Formula, Case, Method, Remark, Result
transition state of the gas-phase oxygen transfer Ir(hfac)(CO) + N2O → IrO(hfac)(CO) + N2, triplet path; hfac: hexafluoroacetylacetonate, ωB97X-D3(BJ), -, r(N–O) for the bond being broken 1.33 Å; MBO(N–O) for the breaking bond 1.10; r_Ir–O (forming bond) 2.16 Å; MBO of the forming Ir–O bond 0.52
transition state of the oxygen-transfer reaction RhCl(PF₃)₂ + N₂O → RhOCl(PF₃)₂ + N₂ in the gas phase, on the S = 0 spin surface, ωB97X-D3(BJ), spin-contaminated, r(N–O) for the bond being broken 1.46 Å; MBO(N–O) for the breaking bond 0.78; r_Rh–O (forming bond) 1.94 Å; MBO of the forming Rh–O bond 0.70
the transition state of the gas-phase oxygen transfer Ru(CH3)Cp(CO) + N2O → RuO(CH3)Cp(CO) + N2, "triplet path, step 1 of 2", ωB97X-D3(BJ), -, N-O internuclear distance for the bond broken in going from reactants to products 1.28 Å; Mayer bond order of the reaction's scissile N–O bond 1.23; Ru–O distance (bond formed in the reaction) 2.41 Å; ruthenium-oxygen bond order from Mayer analysis for the bond that the reaction forms 0.33